{"compound": "3C-carborundum", "space_group": "F-43m", "system": "migration of the Sn(Si)–V(Si) pair, path: the lowest for long-range travel, charge +1", "method": "hybrid DFT (HSE06)", "remark": "not checked against measurements", "activation energy for migration [eV]": 8.01, "migration volume (positive if pressure raises the barrier) [Å3]": 13.0, "minimum ∂Em/∂ε_biax over orientations, (001) plane, tensile strain positive [meV/%]": -462, "strain derivative of the migration barrier for biaxial strain in the (001) plane (tensile positive), maximum over orientations [meV/%]": 30, "(∂Em/∂ε)_min over orientations, uniaxial stress along [110], tension positive [meV/%]": -256, "(∂Em/∂ε)_max over orientations, uniaxial stress along [110], tension positive [meV/%]": 21}
{"compound": "diffusion of the O vacancy along the (-101) twin boundary in monoclinic HfO2", "system": "charge 0", "method": "DD-PBE0", "remark": "the same calculation in r2SCAN missed its lab check", "energy barrier to migration along [-10-1] [eV]": 1.98}
{"compound": "zinc-blende GaP", "space_group": "F-43m", "system": "As migration by the vacancy mechanism, path: the lowest for long-range travel, on P's site, paired with a vacancy of P, charge +1", "method": "DFT (r2SCAN)", "remark": "not checked against measurements", "activation energy for migration [eV]": 2.85, "migration volume (positive if pressure raises the barrier) [Å3]": 4.8, "minimum ∂Em/∂ε_biax over orientations, (001) plane, tensile strain positive [meV/%]": -156, "strain derivative of the migration barrier for biaxial strain in the (001) plane (tensile positive), maximum over orientations [meV/%]": 211, "(∂Em/∂ε)_min over orientations, uniaxial stress along [110], tension positive [meV/%]": -110, "(∂Em/∂ε)_max over orientations, uniaxial stress along [110], tension positive [meV/%]": 135}
{"compound": "cubic scandium sesquioxide", "system": "migration of the Ga(Sc)–V(Sc) pair, path: the lowest for long-range travel, charge -3", "method": "DFT (PBEsol)", "remark": "not checked against measurements", "activation energy for migration [eV]": 2.13}
{"compound": "tantalum(III) nitride", "space_group": "P-62m", "system": "vacancy-mediated migration of rhodium, on the Ta sublattice, in a pair with one Ta vacancy", "method": "RPBE on r²SCAN geometries", "remark": "not checked against measurements; activation energies built on it missed their lab check", "activation energy for migration in the [001] direction [eV]": 3.16, "upper estimate of the hopping barrier for two-dimensional migration within the (001) plane [eV]": 4.11, "upper bound on the migration barrier for three-dimensional diffusion [eV]": 4.28, "maximum saddle-point energy of the dopant-moving jumps, with the lowest dopant–vacancy pair as zero [eV]": 1.10}
{"compound": "IrAl", "space_group": "Pm-3m", "system": "vacancy-mediated migration of germanium, on the Ir sublattice, in a pair with one Ir vacancy", "method": "DFT (r2SCAN)", "remark": "not checked against measurements; the ideal crystal is unstable in this method; an upper bound; activation energies built on it missed their lab check", "3D migration barrier [eV]": 4.64, "maximum saddle-point energy of the dopant-moving jumps, with the lowest dopant–vacancy pair as zero [eV]": 1.10}
{"compound": "Ta2AlC", "space_group": "P63/mmc", "system": "vacancy-mediated migration of manganese, on the Al sublattice, in a pair with one Al vacancy", "method": "optB86b-vdW on r²SCAN geometries", "remark": "not checked against measurements; activation energies built on it missed their lab check", "in-plane migration barrier, (001) plane [eV]": 0.83, "maximum saddle-point energy of the dopant-moving jumps, with the lowest dopant–vacancy pair as zero [eV]": 0.83}
{"compound": "ruthenium monoaluminide", "space_group": "Pm-3m", "system": "vacancy-mediated migration of indium, on the Ru sublattice, in a pair with one Ru vacancy", "method": "PBEsol on r²SCAN geometries", "remark": "not checked against measurements; an upper bound; activation energies built on it missed their lab check", "3D migration barrier [eV]": 2.53, "maximum saddle-point energy of the dopant-moving jumps, with the lowest dopant–vacancy pair as zero [eV]": 1.99}
{"compound": "diffusion of the interstitial O along the Σ7 (321)[-111] symmetric tilt grain boundary in CsCl-type NiAl", "method": "RPBE", "remark": "not checked against measurements; some host atoms leave their sites in the lowest form", "energy barrier to migration along [-111] [eV]": 0.42, "energy barrier to migration along [1-45] [eV]": 1.34, "excess migration barrier over bulk for the easiest direction [eV]": 0.33, "migration barrier in the easiest direction minus the bulk's, plus the segregation energy [eV]": -1.01}
{"compound": "ZnTe", "space_group": "F-43m", "system": "F migration by the interstitial mechanism, path: the lowest for long-range travel, charge -1", "method": "DFT (r2SCAN)", "remark": "not checked against measurements", "activation energy for migration [eV]": 0.93, "migration volume (positive if pressure raises the barrier) [Å3]": -1.3, "minimum ∂Em/∂ε_biax over orientations, (001) plane, tensile strain positive [meV/%]": -54, "strain derivative of the migration barrier for biaxial strain in the (001) plane (tensile positive), maximum over orientations [meV/%]": 33, "(∂Em/∂ε)_min over orientations, uniaxial stress along [110], tension positive [meV/%]": -73, "(∂Em/∂ε)_max over orientations, uniaxial stress along [110], tension positive [meV/%]": 19}
{"compound": "bcc elemental tantalum", "system": "migration of the Co(Ta)–V(Ta) pair, path: the lowest for long-range travel", "method": "RPBE", "activation energy for migration [eV]": 1.47}
{"compound": "Ti2AlC", "space_group": "P63/mmc", "system": "sodium diffusing interstitially", "method": "optB86b-vdW on r²SCAN geometries", "remark": "not checked against measurements", "in-plane migration barrier, (001) plane [eV]": 0.15, "upper bound on the migration barrier for three-dimensional diffusion [eV]": 7.21, "transition-state solution energy of Na, highest saddle, vs. elemental bulk Na [eV]": 3.62}
{"compound": "tungsten hemicarbide", "space_group": "P-31m", "system": "vacancy-mediated migration of tantalum, on the W sublattice, in a pair with one W vacancy", "method": "RPBE on r²SCAN geometries", "remark": "not checked against measurements; activation energies built on it missed their lab check", "activation energy for migration in the [001] direction [eV]": 3.07, "upper bound on the migration barrier for three-dimensional diffusion [eV]": 3.14, "maximum saddle-point energy of the dopant-moving jumps, with the lowest dopant–vacancy pair as zero [eV]": 2.59}
{"compound": "NbB2", "space_group": "P6/mmm", "system": "Fe migration by the vacancy mechanism, on Nb's site, paired with a vacancy of Nb", "method": "PBEsol on r²SCAN geometries", "remark": "not checked against measurements; an upper bound; activation energies built on it missed their lab check", "in-plane migration barrier, (001) plane [eV]": 4.82, "upper bound on the migration barrier for three-dimensional diffusion [eV]": 6.52, "maximum saddle-point energy of the dopant-moving jumps, with the lowest dopant–vacancy pair as zero [eV]": 1.56}
{"compound": "hafnium diboride", "space_group": "P6/mmm", "system": "vacancy-mediated migration of aluminum, on the Hf sublattice, in a pair with one Hf vacancy", "method": "RPBE on r²SCAN geometries", "remark": "not checked against measurements; an upper bound; a lower path may be missing; activation energies built on it missed their lab check", "in-plane migration barrier, (001) plane [eV]": 5.13, "upper bound on the migration barrier for three-dimensional diffusion [eV]": 8.48, "maximum saddle-point energy of the dopant-moving jumps, with the lowest dopant–vacancy pair as zero [eV]": 1.01}
{"compound": "diffusion of the Al self-interstitial along the (112)[1-10] symmetric tilt grain boundary in θ-CuAl2", "method": "DFT (PBEsol)", "remark": "not checked against measurements; the defect's lowest form includes an antisite, and might come apart", "energy barrier to migration along [1-10] [eV]": 1.12}
{"compound": "titanium disilicide", "space_group": "Cmcm", "system": "vacancy-mediated migration of yttrium, replacing titanium, paired with a titanium vacancy, with a < c < b", "method": "RPBE on r²SCAN geometries", "remark": "not checked against measurements; an upper bound; activation energies built on it missed their lab check", "in-plane migration barrier, (010) plane [eV]": 5.23, "upper bound on the migration barrier for three-dimensional diffusion [eV]": 6.11, "maximum saddle-point energy of the dopant-moving jumps, with the lowest dopant–vacancy pair as zero [eV]": 4.62}
{"compound": "Ni2Si", "space_group": "Pnma", "system": "Mg migration by the interstitial mechanism, axes b < a < c", "method": "DFT (r2SCAN)", "remark": "not checked against measurements; the whole cell distorts, so it may depend on the cell's size", "activation energy for migration in the [010] direction [eV]": 1.36, "3D migration barrier [eV]": 1.81, "transition-state solution energy of Mg, highest saddle, vs. elemental bulk Mg [eV]": 5.23}
{"compound": "Ta4N3", "space_group": "I4/mmm", "system": "rhodium diffusing interstitially, ordered-vacancy NaCl-type structure", "method": "DFT (r2SCAN)", "remark": "not checked against measurements; the ideal crystal is unstable in this method", "in-plane migration barrier, (001) plane [eV]": 3.07, "upper bound on the migration barrier for three-dimensional diffusion [eV]": 4.18, "transition-state solution energy of Rh, highest saddle, vs. elemental bulk Rh [eV]": 7.74}
{"compound": "RuTi", "space_group": "Pm-3m", "system": "vacancy-mediated migration of cadmium, on the Ti sublattice, in a pair with one Ti vacancy", "method": "RPBE on r²SCAN geometries", "remark": "not checked against measurements; an upper bound; activation energies built on it missed their lab check", "3D migration barrier [eV]": 2.35, "maximum saddle-point energy of the dopant-moving jumps, with the lowest dopant–vacancy pair as zero [eV]": 2.03}
{"compound": "molybdenum mononitride", "space_group": "Pnma", "system": "vacancy-mediated migration of hafnium, substituting for Mo, with an Mo vacancy partner, cell setting b < c < a", "method": "RPBE on r²SCAN geometries", "remark": "not checked against measurements; the perfect host can distort, which makes this less sure; a structure wasn't relaxed in its final electronic state; activation energies built on it missed their lab check", "activation energy for migration in the [010] direction [eV]": 2.94, "upper estimate of the hopping barrier for two-dimensional migration within the (100) plane [eV]": 3.13, "upper bound on the migration barrier for three-dimensional diffusion [eV]": 3.16, "maximum saddle-point energy of the dopant-moving jumps, with the lowest dopant–vacancy pair as zero [eV]": 2.84}
{"compound": "zirconium(IV) carbide", "space_group": "Fm-3m", "system": "vacancy-mediated migration of bismuth, on the Zr sublattice, in a pair with one Zr vacancy", "method": "DFT (r2SCAN)", "remark": "not checked against measurements; an upper bound; a lower path may be missing; activation energies built on it missed their lab check", "3D migration barrier [eV]": 5.83, "maximum saddle-point energy of the dopant-moving jumps, with the lowest dopant–vacancy pair as zero [eV]": 4.20}
{"compound": "bcc columbium", "system": "migration of the Sn(Nb)–V(Nb) pair, path: the lowest for long-range travel", "method": "DFT (PBEsol)", "remark": "an unconfirmed saddle", "activation energy for migration [eV]": 0.78}
{"compound": "tantalum diboride", "space_group": "P6/mmm", "system": "platinum diffusing interstitially", "method": "PBEsol on r²SCAN geometries", "remark": "not checked against measurements", "in-plane migration barrier, (001) plane [eV]": 4.52, "upper bound on the migration barrier for three-dimensional diffusion [eV]": 5.05, "transition-state solution energy of Pt, highest saddle, vs. elemental bulk Pt [eV]": 11.20, "energy of the true interstitial relative to the lowest-energy configuration, in which it occupies a host site [eV]": 4.90, "Em for the direct interstitial mechanism, solute never residing on a host site [eV]": 0.10}
{"compound": "diffusion of the Al self-interstitial in bulk corundum Al2O3", "system": "charge state +3", "method": "DFT (r2SCAN)", "remark": "this method missed its lab check; no finite-size charge correction", "diffusion barrier [eV]": 1.42}
{"compound": "diffusion of the pair of substitutional S and a vacancy on Si sites along the coincidence interface of tetragonal MoSi2(110) with N-terminated TiN(111)", "system": "4:9 heterointerface supercell, azimuthal angle 0.1°, misfit strain of 0.9% and 0.6% accommodated in TiN", "method": "RPBE", "remark": "the same calculation in r2SCAN missed its lab check; an idealized interface", "energy barrier to migration along [-111] [eV]": 1.66, "migration energy barrier for the in-plane direction perpendicular to [-111] [eV]": 1.66, "excess migration barrier over bulk for the easiest direction [eV]": 0.61, "migration barrier in the easiest direction minus the bulk's, plus the segregation energy [eV]": -0.74}
{"compound": "titanium diboride", "space_group": "P6/mmm", "system": "vacancy-mediated migration of beryllium, on the Ti sublattice, in a pair with one Ti vacancy", "method": "PBEsol on r²SCAN geometries", "remark": "not checked against measurements; activation energies built on it missed their lab check", "in-plane migration barrier, (001) plane [eV]": 4.89, "upper bound on the migration barrier for three-dimensional diffusion [eV]": 8.75, "maximum saddle-point energy of the dopant-moving jumps, with the lowest dopant–vacancy pair as zero [eV]": 4.89}
{"compound": "CaF2", "space_group": "Fm-3m", "system": "Sn migration by the interstitial mechanism, path: the lowest for long-range travel, charge +2", "method": "hybrid DFT (HSE06)", "remark": "depends on the cell's size; not checked against measurements", "activation energy for migration [eV]": 2.61}
{"compound": "Ru2Al3", "space_group": "I4/mmm", "system": "vacancy-mediated migration of palladium, on the Ru sublattice, in a pair with one Ru vacancy", "method": "RPBE on r²SCAN geometries", "remark": "not checked against measurements; an upper bound; activation energies built on it missed their lab check", "in-plane migration barrier, (001) plane [eV]": 3.08, "upper bound on the migration barrier for three-dimensional diffusion [eV]": 6.22, "maximum saddle-point energy of the dopant-moving jumps, with the lowest dopant–vacancy pair as zero [eV]": 2.33}
{"compound": "niobium(III) nitride", "space_group": "P-6m2", "system": "vacancy-mediated migration of iridium, on the N sublattice, in a pair with one N vacancy", "method": "PBEsol on r²SCAN geometries", "remark": "not checked against measurements; activation energies built on it missed their lab check", "in-plane migration barrier, (001) plane [eV]": 3.23, "upper bound on the migration barrier for three-dimensional diffusion [eV]": 4.10, "maximum saddle-point energy of the dopant-moving jumps, with the lowest dopant–vacancy pair as zero [eV]": 3.23}
{"compound": "Ti2AlN", "space_group": "P63/mmc", "system": "Os migration by the interstitial mechanism", "method": "DFT (r2SCAN)", "remark": "not checked against measurements", "in-plane migration barrier, (001) plane [eV]": 0.64, "transition-state solution energy of Os, highest saddle, vs. elemental bulk Os [eV]": 2.45}
{"compound": "rhodium aluminide", "space_group": "Pm-3m", "system": "vacancy-mediated migration of vanadium, on the Rh sublattice, in a pair with one Rh vacancy", "method": "DFT (r2SCAN)", "remark": "not checked against measurements; an upper bound; activation energies built on it missed their lab check", "3D migration barrier [eV]": 3.63, "maximum saddle-point energy of the dopant-moving jumps, with the lowest dopant–vacancy pair as zero [eV]": 3.41}